DFT results

DFT (LDA) gives Nb substituting for Zr in ZrNiCuSi2 (I-4m2) (1 in 5) (remark: doubtful: it includes the strain energy of another functional's geometry) a substitution energy of 1.42 eV. DFT-HSE06 gives an Al_{Zn} center in CdHgS4Zn2 (P-42m, no. 111) (sublattice concentration 1/8) (remark: doubtful: it includes the strain energy of another functional's geometry) a substitution energy of 0.50 eV. DFT (LDA) predicts that an Ag_{Ni} center in L12 Ni3Sn (Pm-3m, no. 221) (sublattice concentration 1/24) (remark: doubtful: it includes the strain energy of another functional's geometry) has a substitution energy of 0.68 eV. PET-OMAD-S (machine-learned potential) predicts that a Pb_{Ge} center in Ag2GeSeTe2 (Cm, no. 8) (sublattice concentration 1/6) has a substitution energy of 0.22 eV. DFT-PBEsol predicts that a Pb_{In} center in AlCu2InS2Se2 (P1, no. 1) (sublattice concentration 1/4) has a substitution energy of 1.17 eV. N12 gives a Ni_{Pd} center (8-fold site) in Al2Mg3Pd4 (P-3m1, no. 164) (sublattice concentration 1/16) (remark: doubtful: it includes the strain energy of another functional's geometry) a substitution energy of 0.82 eV. DFT-r2SCAN predicts that an Al_{Ge} center (next to 3 S and 3 Te) in Ge2SSnTe2 (P3m1, no. 156) (sublattice concentration 1/8) has a substitution energy of -0.28 eV. PET-MAD-S 1.6 (machine-learned potential) predicts that a Ga_{Ge} center in Ag2GeMgS4 (I-4, no. 82) (sublattice concentration 1/5) has a substitution energy of -0.63 eV. DFT-PBEsol gives a Be_{Si} center in wurtzite-stannite Cu2HgS4Si (sublattice concentration 1/4) a substitution energy of 0.44 eV. MACE-MPA-0 (machine-learned potential) gives P substituting for S (site 3 of 4) in Cd6ZnS4Se3 (R3m) (1 in 12) a substitution energy of 1.32 eV. DFT-PBEsol predicts that a Ni_{Rh} center in GePtRh (F-43m, no. 216) (sublattice concentration 1/8) has a substitution energy of 0.41 eV. PET-OMat-S (machine-learned potential) predicts that Mn substituting for Ge in WGe2 (I4/mmm) (1 in 18) has a substitution energy of 0.84 eV.